Calculated properties

At the DFT (r2SCAN) level, Gd2Cr3O12 [C2/c] shows a volume of 13 Å³ per atom.
At the DFT (r2SCAN) level, NiZr2Te4 [C2/m] shows a volume of 25 Å³ per atom.